Relaxed structures from a DFT study of interstitial H in amorphous In-Al-Zn oxide (In:Al:Zn = 3:1:2)

They can include metastable forms and reference structures, such as a clean host or a free molecule. Learned potentials proposed many of the starting structures, and made any amorphous part.

A periodic cell (Al11HIn33O88Zn22, charge +1), relaxed in r2SCAN:
155
Lattice="12.5392 0 0 0 12.5392 0 0 0 12.5392" pbc="T T T"
O 0.694 3.523 0.139
Zn 9.758 0.429 0.265
O 4.122 4.153 0.251
O 9.902 4.411 0.564
Zn 12.393 11.758 0.62
O 11.611 1.04 0.832
O 5.934 1.228 0.865
H 4.953 1.297 0.899
O 12.511 5.998 0.988
In 10.427 6.67 1.041
O 8.095 10.251 1.005
O 3.051 1.483 1.089
Zn 0.977 7.686 1.136
O 8.419 7.364 1.22
Zn 6.845 11.962 1.276
Zn 3.097 12.075 1.254
Zn 6.598 2.987 1.513
O 6.301 5.038 1.49
O 4.91 8.144 1.523
O 1.418 11.021 1.502
O 8.491 0.417 1.674
In 10.084 10.137 1.704
O 11.437 8.464 1.75
In 6.722 9.043 1.962
In 0.488 4.296 2.134
Al 9.791 3.865 2.187
In 4.288 4.689 2.255
O 8.321 3.009 2.626
O 11.319 3.23 2.708
In 7.664 6.021 2.685
O 6.043 10.91 2.717
O 11.486 11.6 2.72
Zn 3.518 8.117 2.821
O 2.376 3.955 2.941
O 9.713 5.505 2.894
In 11.638 1.221 2.98
O 1.593 7.607 3.01
Al 8.38 1.307 3.145
O 3.572 12.322 3.146
O 5.078 2.968 3.195
In 3.091 1.826 3.254
Zn 0.901 11.345 3.328
O 4.094 6.247 3.65
Zn 12.312 8.444 3.584
O 9.251 10.284 3.607
O 7.111 7.831 3.668
Al 4.66 11.13 3.749
O 0.994 0.819 3.759
O 3.847 9.594 4.048
O 9.809 0.963 4.114
O 0.155 5.229 4.142
O 7.031 1.125 4.236
Zn 10.922 5.97 4.291
Zn 10.406 11.524 4.414
O 7.052 5.118 4.534
In 2.118 5.956 4.486
Zn 5.694 6.688 4.651
O 10.787 7.827 4.671
O 0.444 9.928 4.678
In 8.795 8.719 4.818
In 6.403 3.084 4.871
Zn 7.199 11.986 5.162
O 3.147 1.851 5.435
O 5.155 11.582 5.432
In 2.357 9.522 5.485
O 11.739 2.255 5.609
O 2.441 7.487 5.825
O 7.495 10.096 5.766
In 0.644 0.722 5.9
Zn 8.565 4.984 5.917
In 12.429 4.137 6.036
O 2.014 4.424 6.046
O 11.365 12.081 5.996
O 10.567 5.248 6.136
O 8.509 7.048 6.13
O 2.012 11.577 6.085
In 9.85 1.426 6.258
O 8.159 3.067 6.31
O 4.998 4.021 6.256
O 5.598 7.646 6.335
Al 3.349 3.337 6.371
In 3.669 0.11 6.583
In 5.669 9.835 6.621
In 11.989 10.191 6.701
O 8.388 12.476 6.708
O 10.005 9.453 6.758
In 10.565 7.31 6.923
Al 7.104 7.245 7.157
Zn 3.648 7.333 7.246
O 12.453 8.144 7.196
O 3.731 9.57 7.205
O 5.175 1.002 7.62
O 6.989 5.618 7.78
In 8.539 10.468 7.793
O 1.241 1.155 7.851
Al 5.42 4.774 7.853
Zn 6.868 0.196 7.98
O 3.375 2.905 8.098
O 12.302 3.923 8.139
O 10.206 1.885 8.317
Zn 7.786 2.977 8.268
O 4.131 5.852 8.325
O 7.433 8.447 8.341
O 6.459 10.87 8.368
O 0.142 10.602 8.645
Al 4.759 2.138 8.894
O 5.92 3.466 8.928
Al 10.789 3.453 8.906
O 9.964 6.957 8.888
Al 3.339 9.788 8.904
In 1.47 2.985 8.957
O 2.564 8.221 9.091
O 9.14 4.115 9.213
Zn 8.351 5.942 9.22
In 0.519 8.248 9.157
O 3.073 11.517 9.196
O 7.785 1.267 9.278
O 9.418 11.492 9.448
In 1.117 12.337 9.469
Al 9.614 0.772 9.658
Zn 6.424 9.087 9.776
In 2.925 6.15 10.066
O 0.842 6.389 10.113
O 4.598 9.601 10.101
O 11.4 0.491 10.216
O 4.824 1.293 10.449
O 2.368 4.159 10.444
Al 10.267 7.76 10.423
In 11.224 10.847 10.441
O 11.634 8.822 10.487
O 11.286 3.576 10.623
O 1.491 1.609 10.652
In 4.678 11.704 10.718
O 8.97 8.784 10.945
O 7.651 5.764 11.033
O 4.566 6.613 11.217
In 6.896 1.358 11.263
O 9.197 1.567 11.32
O 0.665 11.306 11.324
In 8.995 3.915 11.372
In 12.416 5.217 11.482
O 10.608 6.427 11.511
In 12.149 1.921 11.605
Zn 7.972 10.31 11.603
O 6.696 11.817 11.555
O 6.45 8.836 11.734
In 5.799 5.062 11.875
Zn 7.822 7.486 11.909
O 7.047 3.298 11.992
In 2.68 2.831 12.081
In 4.357 8.56 12.093
Zn 1.857 10.152 12.242
O 2.23 8.302 12.383
O 3.762 10.886 12.394
O 10.541 11.167 12.46

A periodic cell (Al11HIn33O88Zn22, charge +1), relaxed in HSE06:
155
Lattice="12.5392 0 0 0 12.5392 0 0 0 12.5392" pbc="T T T"
O 0.699 3.559 0.12
Zn 9.759 0.432 0.262
O 4.107 4.179 0.271
O 9.906 4.412 0.532
Zn 12.381 11.766 0.613
O 11.611 1.055 0.825
O 5.939 1.222 0.852
H 4.964 1.293 0.888
O 12.489 6.003 1.002
O 8.102 10.215 1.031
O 3.058 1.502 1.069
In 10.427 6.699 1.057
Zn 0.965 7.691 1.148
O 8.423 7.339 1.221
Zn 6.855 11.957 1.278
Zn 3.098 12.093 1.261
Zn 6.589 2.985 1.514
O 6.3 5.047 1.494
O 4.895 8.132 1.531
O 1.416 11.064 1.513
O 8.507 0.39 1.695
In 10.083 10.155 1.722
O 11.422 8.481 1.775
In 6.707 9.018 1.95
In 0.497 4.311 2.131
Al 9.813 3.866 2.153
In 4.289 4.704 2.266
O 8.348 3.003 2.585
O 11.339 3.231 2.678
In 7.68 6.004 2.679
O 6.025 10.881 2.679
O 11.483 11.614 2.717
Zn 3.497 8.121 2.827
O 2.377 3.942 2.904
O 9.729 5.497 2.877
In 11.65 1.227 2.971
O 1.571 7.602 3.021
Al 8.403 1.317 3.141
O 3.615 12.365 3.149
In 3.105 1.856 3.213
O 5.103 2.988 3.177
Zn 0.888 11.355 3.342
O 7.126 7.816 3.65
Zn 12.304 8.461 3.618
O 9.279 10.269 3.631
O 4.072 6.24 3.665
Al 4.661 11.121 3.716
O 0.976 0.82 3.795
O 3.788 9.628 4.017
O 9.832 0.983 4.115
O 7.056 1.145 4.235
O 0.165 5.217 4.152
Zn 10.927 5.958 4.296
Zn 10.415 11.54 4.416
O 7.067 5.109 4.519
In 2.097 5.994 4.509
Zn 5.703 6.681 4.64
O 10.779 7.813 4.69
O 0.45 9.94 4.724
In 8.792 8.712 4.825
In 6.407 3.092 4.865
Zn 7.218 11.981 5.151
O 3.2 1.916 5.365
O 5.192 11.546 5.391
In 2.371 9.563 5.513
O 11.738 2.254 5.648
O 2.433 7.527 5.829
O 7.498 10.082 5.772
In 0.615 0.697 5.934
Zn 8.572 4.979 5.917
O 2.009 4.445 6.041
O 11.367 12.059 6.013
In 12.43 4.13 6.052
O 10.577 5.25 6.143
O 8.504 7.041 6.13
O 2.072 11.628 6.071
O 5.005 4.042 6.237
In 9.847 1.434 6.264
O 8.16 3.067 6.306
Al 3.354 3.37 6.346
O 5.599 7.647 6.322
In 3.743 0.173 6.407
In 5.691 9.834 6.658
In 11.963 10.172 6.738
O 8.399 12.477 6.692
O 9.993 9.439 6.781
In 10.549 7.302 6.935
Al 7.097 7.24 7.15
Zn 3.655 7.346 7.24
O 12.422 8.134 7.242
O 3.751 9.571 7.228
O 5.188 0.999 7.556
Al 5.417 4.772 7.841
O 6.982 5.619 7.784
In 8.54 10.478 7.792
O 1.187 1.151 7.875
Zn 6.875 0.199 7.975
O 3.366 2.866 8.046
O 12.31 3.913 8.155
O 10.198 1.888 8.32
Zn 7.79 2.977 8.268
O 4.126 5.847 8.308
O 7.396 8.45 8.324
O 6.482 10.879 8.36
O 0.138 10.628 8.644
Al 4.758 2.113 8.843
O 5.908 3.449 8.89
Al 10.795 3.442 8.922
O 9.943 6.944 8.892
Al 3.344 9.768 8.93
In 1.484 2.963 8.954
O 2.553 8.209 9.101
O 9.142 4.099 9.239
Zn 8.34 5.919 9.232
In 0.52 8.21 9.185
O 7.785 1.267 9.274
O 3.046 11.46 9.299
O 9.433 11.501 9.428
In 1.134 12.33 9.479
Al 9.606 0.777 9.664
Zn 6.432 9.023 9.809
In 2.938 6.114 10.054
O 4.616 9.573 10.111
O 0.865 6.364 10.162
O 11.37 0.511 10.251
O 4.854 1.243 10.382
O 2.471 4.109 10.393
Al 10.239 7.778 10.407
O 11.6 8.841 10.434
In 11.228 10.871 10.433
O 11.288 3.579 10.633
O 1.482 1.616 10.66
In 4.683 11.675 10.731
O 8.92 8.778 10.903
O 7.632 5.744 11.043
In 6.876 1.347 11.242
O 4.551 6.601 11.221
O 9.158 1.569 11.328
O 0.647 11.31 11.327
In 8.956 3.879 11.381
In 12.357 5.235 11.501
O 10.609 6.487 11.533
In 12.157 1.934 11.606
Zn 7.962 10.294 11.639
O 6.695 11.811 11.562
O 6.437 8.808 11.773
In 5.785 5.063 11.894
Zn 7.829 7.465 11.918
O 7.007 3.287 11.975
In 2.671 2.865 12.086
In 4.343 8.539 12.106
Zn 1.873 10.189 12.257
O 2.227 8.332 12.415
O 3.775 10.888 12.411
O 10.529 11.157 12.463

A periodic cell (Al11In33O88Zn22), relaxed in r2SCAN:
154
Lattice="12.5392 0 0 0 12.5392 0 0 0 12.5392" pbc="T T T"
O 0.658 3.572 0.114
Zn 9.829 0.449 0.259
O 4.205 3.972 0.369
O 10.052 4.31 0.433
O 11.712 0.897 0.811
O 6.001 0.952 0.829
Zn 4.18 0.131 1.025
O 12.408 6.083 1.024
O 8.015 10.179 0.964
Zn 0.07 11.586 0.958
O 2.769 1.484 1.122
Zn 0.74 7.881 1.107
In 10.371 6.813 1.16
O 8.368 7.358 1.329
Zn 6.995 11.887 1.36
Zn 6.443 2.767 1.519
O 6.285 5.172 1.473
O 4.499 8.346 1.65
In 6.509 8.982 1.702
O 8.765 0.139 1.815
O 11.341 8.634 1.76
In 9.932 10.343 1.789
O 1.655 10.614 1.875
Al 9.786 3.835 2.076
In 0.448 4.339 2.122
In 4.348 4.81 2.298
O 8.381 2.837 2.406
Zn 2.841 9.009 2.383
O 11.314 3.204 2.658
O 11.56 11.561 2.662
O 9.696 5.471 2.805
In 7.568 6.049 2.839
O 6.093 10.834 2.776
In 11.669 1.192 2.93
O 2.371 4.074 2.86
O 1.38 7.796 3.019
Al 8.508 1.231 3.144
O 5.133 2.977 3.124
O 3.75 12.409 3.086
In 3.094 1.996 3.163
Zn 1.832 11.795 3.355
O 6.922 7.954 3.574
O 1.038 1.009 3.742
O 4.053 6.226 3.74
Zn 12.172 8.627 3.658
O 9.288 10.42 3.777
Al 4.735 11.135 3.799
O 0.109 5.272 4.109
O 3.843 9.589 4.103
O 9.926 0.951 4.159
O 7.124 1.07 4.209
Zn 5.021 7.806 4.225
Zn 10.858 5.983 4.255
In 2.062 6.102 4.349
O 7.361 4.84 4.478
Zn 10.73 11.422 4.48
O 10.623 7.836 4.635
In 8.636 8.774 4.779
In 6.447 3.017 4.863
O 0.237 9.882 5.019
Zn 7.267 11.916 5.149
O 3.208 2.001 5.302
In 2.238 9.542 5.536
O 5.166 11.587 5.48
O 2.154 11.711 5.55
O 11.792 2.274 5.695
O 2.33 7.519 5.823
In 0.626 0.709 5.905
Zn 8.637 4.896 5.902
O 7.392 10.081 5.875
In 12.467 4.186 6.016
O 2.02 4.527 5.978
O 10.574 5.268 6.139
O 8.407 7.085 6.068
O 5.054 4.024 6.203
O 5.463 7.784 6.202
O 11.393 12.095 6.156
In 9.875 1.378 6.281
Al 3.37 3.458 6.281
In 3.681 0.28 6.423
O 8.202 2.972 6.376
O 8.391 12.438 6.745
In 10.432 7.33 6.908
O 9.911 9.458 6.881
In 5.578 9.907 6.862
In 11.881 10.141 6.942
Al 6.957 7.298 7.025
Zn 3.674 7.266 7.086
O 3.579 9.541 7.296
O 12.312 8.066 7.399
O 5.198 1.112 7.495
O 6.91 5.699 7.741
O 1.538 0.93 7.798
Al 5.411 4.772 7.796
Zn 6.871 0.307 7.927
In 8.418 10.475 7.886
O 3.387 2.93 7.985
O 12.356 3.821 8.125
O 4.085 5.83 8.238
O 7.122 8.554 8.246
O 10.244 1.818 8.338
Zn 7.783 2.939 8.289
O 6.293 11.074 8.499
Al 4.762 2.162 8.843
O 0.211 10.584 8.805
In 1.521 2.866 8.909
Al 10.816 3.391 8.895
O 5.919 3.499 8.909
O 9.794 6.928 8.871
Al 3.317 9.57 9.043
O 9.16 4.069 9.209
Zn 8.247 5.83 9.17
O 7.807 1.264 9.315
In 0.414 8.091 9.34
O 2.455 8.074 9.255
O 3.062 11.265 9.434
O 9.426 11.446 9.504
In 1.246 12.263 9.599
Al 9.615 0.734 9.678
In 2.835 5.995 9.962
Zn 6.585 8.76 10.092
O 4.69 9.324 10.134
O 11.429 0.463 10.23
O 4.88 1.191 10.312
O 2.578 3.98 10.347
O 0.739 6.226 10.257
Al 10.034 7.776 10.378
O 11.405 8.827 10.457
In 11.327 10.887 10.534
In 4.953 11.518 10.478
O 1.495 1.568 10.633
O 11.293 3.499 10.598
O 8.586 8.692 10.773
O 7.589 5.639 11.005
In 6.843 1.247 11.311
O 9.215 1.542 11.341
O 4.384 6.382 11.26
In 8.925 3.789 11.369
O 6.871 11.69 11.37
In 12.182 1.881 11.628
In 12.104 5.197 11.603
O 10.396 6.559 11.595
Zn 8.389 10.5 11.562
O 0.666 11.32 11.619
In 5.76 4.946 11.896
Zn 7.821 7.261 12.042
In 2.652 2.863 12.119
O 6.998 3.196 12.059
In 4.191 8.284 12.099
O 6.279 8.432 12.077
O 10.228 11.09 12.33
O 2.111 8.535 12.449
Zn 2.236 10.511 12.424
O 4.022 11.172 12.355

A periodic cell (Al11In33O88Zn22), relaxed in HSE06:
154
Lattice="12.5392 0 0 0 12.5392 0 0 0 12.5392" pbc="T T T"
O 0.651 3.583 0.118
Zn 9.839 0.443 0.264
O 4.16 4.032 0.362
O 10.003 4.337 0.439
O 11.717 0.91 0.817
O 6.002 0.959 0.815
Zn 0.058 11.594 0.949
Zn 4.181 0.157 1.029
O 12.396 6.064 1.019
O 8.037 10.163 0.96
O 2.786 1.519 1.126
In 10.366 6.792 1.147
Zn 0.716 7.865 1.125
O 8.374 7.327 1.318
Zn 7.008 11.886 1.331
Zn 6.449 2.762 1.518
O 6.268 5.168 1.485
O 4.525 8.333 1.654
In 6.524 8.976 1.686
O 8.753 0.158 1.816
O 11.326 8.608 1.769
In 9.944 10.316 1.782
O 1.639 10.638 1.878
Al 9.788 3.843 2.08
In 0.443 4.343 2.126
In 4.333 4.801 2.304
Zn 2.832 8.994 2.348
O 8.384 2.848 2.41
O 11.317 3.198 2.636
O 6.066 10.825 2.708
O 11.535 11.568 2.655
O 2.357 4.06 2.849
O 9.707 5.473 2.816
In 7.574 6.038 2.824
In 11.671 1.191 2.931
O 1.373 7.788 3.025
Al 8.51 1.244 3.145
O 5.13 2.982 3.121
O 3.745 12.42 3.118
In 3.08 2.011 3.156
Zn 1.828 11.8 3.367
O 6.937 7.943 3.551
O 4.024 6.216 3.73
Zn 12.186 8.64 3.684
O 1.019 0.997 3.772
O 9.287 10.386 3.758
Al 4.736 11.111 3.757
O 0.118 5.262 4.119
O 3.827 9.589 4.08
O 9.928 0.965 4.161
O 7.131 1.092 4.216
Zn 5.024 7.789 4.189
Zn 10.874 5.997 4.262
In 2.05 6.112 4.367
O 7.372 4.841 4.467
Zn 10.674 11.458 4.466
O 10.632 7.847 4.656
In 6.452 3.036 4.85
In 8.638 8.759 4.775
O 0.291 9.876 5.053
Zn 7.28 11.927 5.161
O 3.218 2.02 5.279
O 5.211 11.539 5.432
In 2.278 9.548 5.555
O 2.177 11.727 5.606
O 11.788 2.274 5.722
O 2.349 7.527 5.825
In 0.615 0.699 5.941
Zn 8.653 4.889 5.894
O 7.423 10.075 5.876
In 12.458 4.181 6.038
O 2.006 4.518 5.986
O 10.586 5.284 6.14
O 8.417 7.084 6.069
O 11.391 12.083 6.136
O 5.047 4.014 6.195
O 5.484 7.772 6.172
In 3.775 0.285 6.279
In 9.881 1.388 6.295
Al 3.361 3.458 6.286
O 8.216 2.976 6.374
O 8.402 12.447 6.743
In 10.432 7.337 6.919
O 9.928 9.461 6.911
In 5.62 9.879 6.866
In 11.89 10.142 6.939
Al 6.963 7.281 7.016
Zn 3.712 7.258 7.067
O 3.625 9.523 7.307
O 12.304 8.069 7.413
O 5.208 1.089 7.452
O 6.908 5.688 7.74
Al 5.41 4.759 7.786
Zn 6.877 0.294 7.95
O 1.405 0.972 7.853
In 8.44 10.489 7.877
O 3.371 2.895 7.975
O 12.341 3.832 8.147
O 4.082 5.814 8.227
O 7.099 8.533 8.235
Zn 7.796 2.941 8.29
O 10.232 1.82 8.354
O 6.336 11.048 8.48
Al 4.763 2.133 8.801
O 0.189 10.624 8.795
In 1.506 2.858 8.917
Al 10.814 3.383 8.925
O 5.912 3.472 8.875
O 9.784 6.928 8.871
Al 3.331 9.57 9.049
O 9.159 4.061 9.244
Zn 8.243 5.823 9.182
O 7.804 1.267 9.32
In 0.416 8.083 9.337
O 2.451 8.091 9.28
O 3.059 11.255 9.443
O 9.416 11.452 9.515
In 1.258 12.266 9.6
Al 9.6 0.742 9.703
In 2.842 5.989 9.95
Zn 6.578 8.766 10.082
O 4.689 9.338 10.158
O 11.385 0.478 10.278
O 4.9 1.162 10.266
O 2.55 3.984 10.339
O 0.758 6.242 10.273
Al 10.04 7.784 10.368
O 11.404 8.842 10.422
In 11.328 10.9 10.524
In 4.931 11.517 10.509
O 11.299 3.5 10.622
O 1.491 1.569 10.654
O 8.587 8.691 10.763
O 7.574 5.635 11.015
O 4.388 6.384 11.238
In 6.83 1.246 11.301
O 9.173 1.545 11.364
In 8.894 3.78 11.387
O 6.859 11.691 11.373
In 12.19 1.884 11.635
In 12.116 5.203 11.591
O 10.425 6.578 11.587
Zn 8.4 10.507 11.556
O 0.662 11.318 11.604
In 5.752 4.96 11.918
O 6.962 3.199 12.044
Zn 7.83 7.268 12.03
In 2.631 2.897 12.127
In 4.201 8.258 12.112
O 6.279 8.426 12.076
O 10.245 11.083 12.337
Zn 2.226 10.513 12.431
O 4 11.205 12.364
O 2.149 8.538 12.536

A periodic cell (Al11HIn33O88Zn22, charge +1), relaxed in r2SCAN:
155
Lattice="12.5392 0 0 0 12.5392 0 0 0 12.5392" pbc="T T T"
O 0.704 3.561 0.129
Zn 9.804 0.474 0.308
O 4.117 4.12 0.313
O 2.266 8.348 0.275
O 9.898 4.423 0.555
Zn 12.441 11.782 0.652
O 11.662 1.053 0.873
O 5.983 1.208 0.881
H 5.001 1.264 0.913
O 8.204 10.218 0.888
O 12.395 5.994 1.012
O 3.091 1.42 1.081
In 10.319 6.666 1.086
O 8.32 7.304 1.247
Zn 0.682 7.764 1.179
Zn 6.906 11.914 1.228
Zn 3.189 12.018 1.259
O 6.278 5.039 1.544
O 1.46 11.04 1.542
Zn 6.578 2.992 1.556
O 4.843 8.105 1.554
O 8.576 0.279 1.741
In 6.733 8.99 1.683
O 11.36 8.484 1.774
In 10.088 10.237 1.757
In 0.475 4.3 2.141
Al 9.76 3.87 2.183
In 4.271 4.684 2.323
Zn 3.159 8.224 2.409
O 8.345 2.911 2.555
O 6.048 10.817 2.591
O 11.298 3.243 2.707
In 7.553 6.034 2.845
O 11.52 11.609 2.762
O 2.352 3.878 2.918
O 9.666 5.512 2.901
In 11.661 1.247 3.037
O 1.418 7.654 3.054
Al 8.409 1.246 3.16
In 3.098 1.775 3.222
O 5.077 2.926 3.209
O 3.609 12.222 3.192
Zn 0.932 11.35 3.364
O 3.946 6.309 3.567
O 7.034 7.956 3.582
Zn 12.248 8.499 3.669
O 9.25 10.347 3.667
Al 4.735 11.004 3.71
O 1.023 0.803 3.782
O 3.925 9.413 3.996
O 0.136 5.234 4.145
O 9.839 0.965 4.157
Zn 5.163 7.7 4.218
O 7.057 1.057 4.258
Zn 10.899 5.981 4.282
O 7.272 4.9 4.542
In 2.073 6.012 4.481
Zn 10.449 11.539 4.479
O 10.734 7.848 4.689
O 0.484 9.951 4.743
In 8.722 8.746 4.792
In 6.431 3.029 4.887
Zn 7.252 11.933 5.202
O 3.117 1.83 5.405
O 5.203 11.42 5.418
In 2.426 9.522 5.505
O 11.79 2.245 5.615
In 0.708 0.714 5.936
Zn 8.653 4.889 5.888
O 2.399 7.498 5.864
O 7.513 10.095 5.857
In 12.445 4.142 6.047
O 2.021 4.431 6.03
O 11.426 12.081 6.046
O 10.59 5.258 6.144
O 8.498 7.057 6.06
O 5.548 7.679 6.137
O 2.107 11.559 6.119
O 4.996 3.952 6.237
In 9.896 1.437 6.302
Al 3.339 3.318 6.34
In 3.799 0.102 6.424
O 8.22 2.973 6.371
In 12.025 10.186 6.756
O 8.462 12.459 6.755
In 10.522 7.332 6.911
O 10.033 9.479 6.86
In 5.752 9.798 6.886
Al 7.017 7.178 6.971
Zn 3.788 7.263 7.094
O 12.434 8.125 7.247
O 3.755 9.425 7.299
O 5.234 1.014 7.538
O 6.953 5.589 7.695
Al 5.403 4.73 7.811
O 1.203 1.125 7.909
In 8.579 10.517 7.851
Zn 6.929 0.262 7.977
O 3.368 2.844 8.057
O 12.312 3.914 8.155
O 7.144 8.429 8.184
Zn 7.789 2.97 8.288
O 4.127 5.842 8.281
O 10.239 1.866 8.372
O 6.547 10.971 8.498
O 0.178 10.612 8.696
O 9.865 6.933 8.845
Al 4.767 2.099 8.854
O 5.911 3.445 8.909
Al 10.796 3.451 8.927
In 1.482 2.958 8.97
Al 3.398 9.698 9.002
O 9.14 4.112 9.225
Zn 8.263 5.895 9.152
In 0.478 8.23 9.213
O 7.817 1.286 9.33
O 3.153 11.425 9.277
O 2.498 8.279 9.437
In 1.251 12.305 9.509
O 9.37 11.481 9.64
Al 9.619 0.797 9.74
Zn 6.625 8.911 9.946
In 2.899 6.111 10.018
O 4.763 9.508 10.091
O 0.799 6.356 10.169
O 11.391 0.508 10.287
O 4.875 1.217 10.387
O 2.477 4.106 10.405
Al 10.141 7.772 10.354
O 11.5 8.837 10.448
In 11.313 10.897 10.451
O 11.269 3.584 10.647
O 1.511 1.596 10.688
O 8.725 8.755 10.7
In 4.827 11.61 10.685
O 7.587 5.741 10.985
O 4.503 6.574 11.226
In 6.877 1.374 11.286
O 9.189 1.601 11.388
In 8.951 3.922 11.381
O 0.723 11.283 11.359
In 12.293 5.247 11.527
O 10.484 6.509 11.528
Zn 8.28 10.508 11.489
In 12.17 1.943 11.631
O 6.782 11.818 11.591
In 5.757 5.059 11.928
Zn 7.82 7.407 11.922
O 6.427 8.744 11.943
O 7.012 3.312 12.015
In 2.688 2.83 12.108
In 4.336 8.506 12.081
Zn 1.904 10.148 12.301
O 3.821 10.829 12.366
O 10.575 11.187 12.459

A periodic cell (Al11HIn33O88Zn22, charge +1), relaxed in r2SCAN:
155
Lattice="12.5392 0 0 0 12.5392 0 0 0 12.5392" pbc="T T T"
O 0.646 3.58 0.131
Zn 9.816 0.456 0.273
O 4.155 4.029 0.367
O 10.014 4.36 0.467
O 11.705 0.889 0.823
O 5.993 0.979 0.825
O 8.033 10.129 0.937
Zn 0.029 11.567 0.949
Zn 4.192 0.155 1.028
O 12.418 6.093 1.022
O 2.771 1.49 1.135
In 10.368 6.779 1.14
Zn 0.743 7.892 1.107
O 8.368 7.324 1.318
Zn 6.988 11.864 1.26
Zn 6.434 2.782 1.522
O 6.256 5.164 1.481
O 4.458 8.305 1.61
In 6.482 8.96 1.644
O 8.737 0.119 1.809
O 11.323 8.614 1.79
In 9.92 10.329 1.797
O 1.643 10.587 1.867
Al 9.777 3.839 2.103
In 0.438 4.354 2.132
In 4.321 4.83 2.315
O 8.371 2.835 2.42
Zn 2.842 8.999 2.383
O 11.311 3.206 2.662
O 6.062 10.806 2.667
O 11.556 11.543 2.68
O 9.692 5.474 2.841
In 7.566 6.022 2.824
In 11.665 1.194 2.937
O 2.356 4.091 2.882
O 1.38 7.811 3.036
Al 8.485 1.216 3.136
O 5.117 2.988 3.129
O 3.758 12.411 3.118
In 3.084 2.019 3.16
Zn 1.84 11.825 3.289
O 6.906 7.945 3.532
O 1.039 1.003 3.731
Zn 12.171 8.661 3.664
O 4.018 6.246 3.781
O 9.252 10.427 3.787
Al 4.766 11.111 3.751
O 0.096 5.297 4.126
O 3.862 9.567 4.087
O 9.909 0.943 4.155
O 7.115 1.051 4.221
Zn 5.043 7.792 4.214
Zn 10.854 6.023 4.261
In 2.038 6.124 4.384
O 7.338 4.849 4.488
Zn 10.669 11.471 4.478
O 10.629 7.877 4.695
In 8.595 8.736 4.701
In 6.448 3.009 4.858
O 0.273 9.814 5.109
Zn 7.342 11.901 5.168
O 3.148 2.003 5.305
O 5.252 11.527 5.426
In 2.301 9.587 5.527
O 2.18 11.735 5.579
O 11.791 2.284 5.667
In 0.666 0.75 5.905
Zn 8.633 4.884 5.894
O 7.484 10.053 5.916
In 12.448 4.191 6.025
O 2.006 4.544 5.994
O 8.388 7.106 6.046
O 2.131 7.539 5.961
O 10.561 5.291 6.139
O 11.416 12.118 6.128
O 5.036 3.989 6.191
O 5.436 7.772 6.191
In 3.8 0.268 6.284
In 9.889 1.401 6.288
Al 3.343 3.455 6.295
O 8.209 2.966 6.376
O 8.44 12.424 6.763
In 10.398 7.331 6.907
H 0.68 7.657 6.889
In 5.643 9.89 6.874
Al 6.937 7.276 7.008
In 11.928 10.234 6.963
Zn 3.644 7.287 7.09
O 10.05 9.427 7.12
O 3.627 9.583 7.265
O 5.234 1.096 7.452
O 12.437 7.922 7.452
O 6.915 5.673 7.711
Al 5.411 4.751 7.769
Zn 6.904 0.301 7.934
O 1.368 0.95 7.869
In 8.455 10.461 7.924
O 3.357 2.875 7.981
O 12.336 3.856 8.132
O 4.07 5.8 8.182
O 7.095 8.523 8.237
O 10.25 1.83 8.349
Zn 7.782 2.939 8.292
O 6.343 11.066 8.51
Al 4.759 2.131 8.808
O 0.275 10.502 8.828
In 1.483 2.845 8.921
Al 10.809 3.408 8.909
O 5.906 3.478 8.886
O 9.797 6.899 8.852
Al 3.348 9.6 9.011
O 9.149 4.067 9.222
Zn 8.231 5.819 9.161
O 2.506 8.074 9.153
O 7.815 1.267 9.327
O 3.064 11.273 9.445
In 0.509 8.213 9.521
O 9.415 11.46 9.554
In 1.248 12.266 9.632
Al 9.62 0.754 9.694
In 2.846 5.967 9.913
Zn 6.573 8.732 10.085
O 4.694 9.341 10.129
O 11.439 0.465 10.233
O 4.896 1.169 10.282
O 2.52 3.982 10.342
O 0.779 6.289 10.284
Al 10.024 7.76 10.353
O 11.364 8.85 10.424
In 4.956 11.52 10.505
O 11.295 3.517 10.614
In 11.309 10.906 10.553
O 1.496 1.564 10.682
O 8.576 8.683 10.747
O 7.581 5.646 10.997
O 4.401 6.384 11.187
In 6.838 1.268 11.307
O 9.231 1.564 11.355
In 8.925 3.813 11.385
O 6.873 11.701 11.434
Zn 8.405 10.498 11.544
In 12.171 1.89 11.645
In 12.148 5.212 11.591
O 10.426 6.559 11.57
O 0.656 11.294 11.618
In 5.747 4.955 11.897
Zn 7.823 7.263 12.033
In 2.634 2.874 12.127
O 6.989 3.213 12.059
In 4.155 8.259 12.062
O 6.255 8.403 12.061
O 2.05 8.531 12.346
Zn 2.24 10.512 12.427
O 10.244 11.097 12.356
O 4.015 11.187 12.372
